Calculated properties

Crystal & Space group & Theory & Orientationally averaged effective hole mass (harmonic average) [m0] \\
\hline
ordered CdS$_{0.8}$Se$_{0.2}$ & Cm, #8 & GLLB-SC & 0.405 \\